1. Mg2NiZn3 (space group R-3m), (10-11) surface plane: the study of adsorption in HSE06 (starting from r2SCAN's structures) adsorption energy of H by HSE06 -0.30 eV
2. Ba8Sr8Ca7GdMo8O47N (space group P1): DFT-r2SCAN (remark: the magnetic order is undecided) largest atomic moment 6.77 μB